OH-terminated amorphous SiO<sub>2</sub> (4.1 OH nm⁻²), band of the symmetric C-H stretch of CH3 bonded to N (one mode per cell) at the reacting site after the step O-H* + (O)2Hf(NEtMe)2* → (O)3Hf(NEtMe)* + HNEtMe (earlier: Hf(NEtMe)4 binds at O-H and loses NEtMe as HNEtMe, then the grafted group loses NEtMe as HNEtMe to another O-H), 1.5 nm² per periodic cell
functional: rev-vdW-DF2
remark: one small patch, and a learned potential made the glass; the product may have lower forms
mean internuclear distance r of the bonds taking part in the stretch: 1.106 angstrom